Simulation summary

crystal, symmetry, system, functional, remark, calculated band-gap energy [eV]
TiSn2S4Se2, #156, shear strain of +2.25% between the [1-100] and [0001] directions, rev-vdW-DF2, doubtful: the gap is so narrow that the bands may be crossed or inverted, 0.1